Calculated properties

Crystal; System; Method; Mean Born effective charge of Sn [e]; Mean Born effective charge of Hf [e]; Mean Born effective charge of O [e]
Sn-doped m-HfO2 (P21/c), 6.25 cat% Sn; epitaxial constraint: polar phase (001), biaxial strain 0%, orientation of lowest energy for this phase, 1 SQS, Hf30Sn2O64; r²SCAN+rVV10; 4.54; 5.13; -2.54